Calculated properties

1. glassy InGaZnO4, Ga atom (bonded to 5 O; 3.83 Å from the defect) at interstitial H (charge +1; as a hydroxyl; nearest metals In at 2.3 Å, Ga at 2.4 Å, In at 2.5 Å, Ga at 2.6 Å and Ga at 2.9 Å): DFT-r2SCAN (remark: such values missed their lab check; a learned potential made the glass) quadrupole coupling C_Q of ⁷¹Ga 10.4 MHz, field-gradient asymmetry η 0.81
2. glassy Ga2O3, Ga atom (bonded to 4 O at 1.85 to 1.88 Å), defect-free, quenched sample 2: HSE06 on r2SCAN geometries (remark: such values missed their lab check; a learned potential made the glass) quadrupole coupling C_Q of ⁷¹Ga -11.7 MHz
3. a-In–Ga–Zn–O with cation ratio In:Ga:Zn = 1:3:2, Ga atom (bonded to 4 O; 2.98 Å from the defect) at interstitial H (charge -1; as a hydroxyl; nearest metals Zn at 2.4 Å, In at 2.7 Å, Ga at 2.7 Å, Zn at 2.7 Å and In at 2.8 Å): HSE06 on r2SCAN geometries (remark: such values missed their lab check; a learned potential made the glass; metals trap two of the electrons, and in HSE06 such forms are almost never as stable as charge +1; includes a lasting rearrangement of the glass) quadrupole coupling C_Q of ⁷¹Ga -12.2 MHz